crystal & symmetry & case & method & net moment change per monovacancy (ΔM_vac) [μ_B] \\
\hline
orthorhombic BaCd4Al12Se9S12 & Fmm2, No. 42 & neutral Cd monovacancy & r²SCAN & 0.00 \\
rhombohedral MgAl10O16 & R3m, No. 160 & neutral O monovacancy & r²SCAN & 0.00 \\
monoclinic Ca2MgAgCd2As4 & C2/m, No. 12 & neutral Ca monovacancy & r²SCAN & 0.00 \\
orthorhombic MgSnS2 & Pnma, No. 62 & neutral S monovacancy & HSE06+D3 & 0.00 \\